First-principles data

Calculations on a defect pair of Bi on a lattice site and B on a lattice site in Si (charge 0, atom: Bi with 1 B at 2.40 Å and 3 Si at 2.64 Å, part of the defect) with PBEsol ΔSCF on r2SCAN geometries (remark: such values missed their lab check, which had only other elements; one k-point can split like atoms by about 0.3 eV; the frozen core may make Bi's shifts too large) yield a Bi 4f core-level binding energy shift relative to substitutional Bi on the Si site in charge state +1 of -0.36 eV.